Simulation summary

| formula | case | method | remark | total electron-impact ionization cross section at 70 eV [Å²] | total electron-impact ionization cross section at 100 eV [Å²] | total electron-impact ionization cross section at 200 eV [Å²] | total electron-impact ionization cross section at 500 eV [Å²] | total electron-impact ionization cross section at 1000 eV [Å²] |
|---|---|---|---|---|---|---|---|---|
| gaseous RuMeF2 | name: difluoro(methyl)ruthenium | binary-encounter-Bethe (BEB) theory on G0W0 levels//ωB97X-D3(BJ) | not checked against measurements | 10.8 | 11.0 | 9.46 | 5.94 | 3.70 |
| gaseous SnHCl | name: chlorohydridotin | binary-encounter-Bethe (BEB) theory on G0W0 levels//ωB97X-D3(BJ) | not checked against measurements | 8.54 | 7.83 | 5.70 | 3.13 | 1.84 |
| gaseous SnMeF | name: fluoro(methyl)tin | binary-encounter-Bethe (BEB) theory on G0W0 levels//ωB97X-D3(BJ) | not checked against measurements | 8.43 | 8.17 | 6.49 | 3.83 | 2.33 |
| gaseous SrCp2 | name: bis(cyclopentadienyl)strontium | binary-encounter-Bethe (BEB) theory on G0W0 levels//ωB97X-D3(BJ) | not checked against measurements | 28.4 | 27.1 | 20.9 | 12.0 | 7.21 |